At the r²SCAN level, Ti-doped m-ZrO₂ (P21/c), 6.25 cat% Ti (clamped to the polar phase's (001) plane at -2% biaxial strain, in its own lowest orientation, one quasi-random Zr30Ti2O64 cell) (remark: not checked against measurements) shows an ε_r^S (static, mean) of 20.5, a strain-clamped static relative permittivity normal to the film, longest cell axis out of plane and unique twofold axis in plane of 16.9, a direction-averaged optical permittivity of 5.00, a smallest principal component of the clamped static dielectric tensor of 16.5, an intermediate principal low-frequency dielectric constant at constant strain, ionic plus electronic of 22.1 and a highest principal component of the static clamped-strain permittivity of 22.9.
According to r²SCAN, Gd,Si-codoped t-ZrO₂ (P42/nmc) with 6.25% Gd and 3.12% Si on the cation sublattice and 1.56% of O sites vacant for charge compensation (stress-free, one quasi-random Zr29Gd2SiO63 cell) (remark: the same calculation in r2SCAN+rVV10 missed its lab check) has an ε_r^S (static, mean) of 36.6, a smallest principal component of the clamped static dielectric tensor of 21.6, an intermediate principal low-frequency dielectric constant at constant strain, ionic plus electronic of 44.0 and a highest principal component of the static clamped-strain permittivity of 44.3.
At the HSE06 level, Pca2₁ HfO₂ with 6.25% C on the cation sites (stress-free, one quasi-random Hf30C2O64 cell) shows an ε_r^S (static, mean) of 19.8, an ε_11^S (static, a = long axis) of 17.9, a strain-clamped static dielectric constant ε_bb of 20.0 and a low-frequency dielectric constant along [001], the polar axis, at constant strain of 21.7.
At the GGA-PBEsol level, polar orthorhombic (Pca21) ZrO₂ with Gd on 6.25% of the cation sites and compensating vacancies on 1.56% of the O sites ((001) film at -1% biaxial strain, one quasi-random Zr30Gd2O63 cell) (remark: not checked against measurements) shows an ε_r^S (static, mean) of 27.7, a low-frequency dielectric constant along the growth direction at constant strain of 33.4, a direction-averaged optical permittivity of 5.43, an ε_11^S (static, a = long axis) of 21.8, a strain-clamped static dielectric constant ε_bb of 27.8 and a low-frequency dielectric constant along [001], the polar axis, at constant strain of 33.4.